When the (01-18) surface of Al2Hf5N3 (space group R-3m) is calculated with r2SCAN+rVV10, the specific surface energy is 2.2 J m⁻².

We ran r2SCAN on a perovskite calcium iridate(0 1 0) slab and found that its specific surface energy is 1.4 J m⁻².

We ran r2SCAN+rVV10 on a rhombohedral intermetallic Na2Ba2Mg15(02-21) slab (space group R-3m, No. 166) and found that its specific surface energy is 0.8 J m⁻².

When a (10-13)-oriented surface of hexagonal zirconium cadmium nitride (Zr2CdN) (space group P6_3/mmc, No. 194) is calculated with r2SCAN, the specific surface energy is 1.7 J m⁻².

We ran r2SCAN on the (010) surface of YAl3N4 (space group Cm) and found that its specific surface energy is 1.2 J m⁻².

When a (0 1 0)-oriented surface of orthorhombic zirconium titanium oxide (ZrTi2O) (space group Cmmm, No. 65) is calculated with r2SCAN, the specific surface energy is 2.4 J m⁻².

When the (11-2) surface of Y5Re2O12 (space group C2/m) is calculated with r2SCAN, the specific surface energy is 1.0 J m⁻².

We ran r2SCAN on an yttrium monoaluminate perovskite(1 0 0) slab and found that its specific surface energy is 1.7 J m⁻².

We ran r2SCAN on a rhombohedral strontium orthovanadate(11-23) slab (space group R-3m, No. 166) and found that its specific surface energy is 0.8 J m⁻².

When a cubic thorium dodecaboride(3 3 1) slab (space group Fm-3m, No. 225) is calculated with r2SCAN, the specific surface energy is 2.8 J m⁻².

When the (0001) surface of ZrAl4C4 (space group P-3m1) is calculated with PBEsol, the specific surface energy is 1.2 J m⁻².

We ran r2SCAN on a rhombohedral intermetallic Y2Co15Ga2(01-15) slab (space group R-3m, No. 166) and found that its specific surface energy is 2.0 J m⁻².

We ran r2SCAN on a tetragonal intermetallic PdAg3(0 0 1) slab (space group I4/mmm, No. 139) and found that its specific surface energy is 1.2 J m⁻².

We ran r2SCAN on a (10-17)-oriented surface of rhombohedral zinc indium tin oxide (ZnIn2SnO6) (space group R3, No. 146) and found that its specific surface energy is 1.2 J m⁻².

We ran r2SCAN+rVV10 on a monoclinic Sb4SeTe5(1 0 0) slab (space group Cm, No. 8) and found that its specific surface energy is 0.2 J m⁻².

We ran r2SCAN on a (0 0 1)-oriented surface of triclinic lutetium aluminum chromium oxide (Lu17Al6CrO36) (space group P1, No. 1) and found that its specific surface energy is 1.6 J m⁻².

We ran r2SCAN on a (1 1 3)-oriented surface of orthorhombic molybdenum cobalt boride (Mo3CoB3) (space group Cmcm, No. 63) (no spin) and found that its specific surface energy is 3.2 J m⁻².

When the (110) surface of defect chalcopyrite ZnGa2Te4 (space group I-4) is calculated with r2SCAN (remark: may be polar), the specific surface energy is 0.4 J m⁻².

When a monoclinic intermetallic V2Cu(0 0 1) slab (space group P2_1/m, No. 11) is calculated with r2SCAN, the specific surface energy is 2.2 J m⁻².

We ran rev-vdW-DF2 on the (041) surface of ZrTe5 (space group Cmcm) and found that its specific surface energy is 0.2 J m⁻².

We ran r2SCAN on a monoclinic intermetallic Co2Al9(1 1 -1) slab (space group P2_1/c, No. 14) (no spin) and found that its specific surface energy is 1.5 J m⁻².

We ran r2SCAN on the (101) surface of Co3Al2B2 (space group Cmmm) and found that its specific surface energy is 1.8 J m⁻².

Measurements on C (graphite, P63/mmc) find a surface energy of 0.11 J/m² ((0001) face, basal plane, approximate). We ran r2SCAN+rVV10 on a (0001)-oriented surface of rhombohedral C60 polymer (carbon) and found that its specific surface energy is 0.1 J m⁻².

When the (21-30) surface of LaRh3Ga2 (space group P6/mmm) is calculated with r2SCAN, the specific surface energy is 1.7 J m⁻².

We ran r2SCAN on the (10-2) surface of HgNO3 (space group P21) and found that its specific surface energy is 0.1 J m⁻².

We ran PBEsol on a (2-1-13)-oriented surface of rhombohedral cobalt aluminum germanide (Co4AlGe3) (space group R3, No. 146) and found that its specific surface energy is 1.8 J m⁻².

When the (10-2) surface of Ge4Te3S (space group P2/c) is calculated with r2SCAN+rVV10, the specific surface energy is 0.4 J m⁻².

When the (100) surface of TmTi2Pd9 (space group P4/mmm) is calculated with r2SCAN, the specific surface energy is 2.0 J m⁻².

We ran r2SCAN+rVV10 on the (0001) surface of CoThCl (space group R-3m) and found that its specific surface energy is 0.1 J m⁻².

We ran r2SCAN on a monoclinic Cu2GeSeTe2(1 3 -3) slab (space group Cc, No. 9) and found that its specific surface energy is 0.3 J m⁻².

We ran r2SCAN+rVV10 on the (101) surface of LiSiF5 (space group P-1) and found that its specific surface energy is 0.4 J m⁻².

When a (10-11)-oriented surface of hexagonal scandium platinum boride (ScPt2B) (space group P6_222, No. 180) is calculated with r2SCAN, the specific surface energy is 1.9 J m⁻².